Calculated properties

formula  space group  theory  ΔHf [eV/atom]  expt.
tetragonal Sc2Pt2Hg  P4mm, no. 99  r²SCAN+rVV10  -1.0  -
orthorhombic Ni7Cd2B7  Pmmn, no. 59  r2SCAN  -0.2  -
CoAlO3  R3c  r2SCAN  -2.3  -
tetragonal La2Be2SnO7  P-421m, no. 113  r2SCAN  -3.0  -
monoclinic Tl2CuAlS3  Cm, no. 8  r²SCAN+rVV10  -0.7  -
rock-salt EuS  Fm-3m  r2SCAN  -2.5  formation enthalpy = -106.7 kcal/mol, or -2.313 eV/atom (298 K)
orthorhombic InOI  Pmmn, no. 59  r²SCAN+rVV10  -1.3  -
cubic ZrCu2Zn  Fm-3m, no. 225  r²SCAN+rVV10  -0.2  -